Computed values

rhombohedral titanium nitride bromide [R-3m], -3% uniaxial strain along [11-20], other dimensions held by HSE06+D3(BJ) -> lowest Γ-point phonon frequency excluding acoustic modes (imaginary reported as negative) 88.78 cm^-1